DFT results

CoRh2Se4 [C2/m] by r²SCAN => calculated VBM–CBM gap 0.09 eV